First-principles data

formula & space group & case & method & remark & length of the most stretched Ti–Si bond at 25% tensile strain [Å] \\
\hline
titanium disilicide & No. 70 & C54 structure, axes b < a < c, in tension along [001], other stresses relaxed & r²SCAN & past the first instability in r2SCAN & 2.989 \\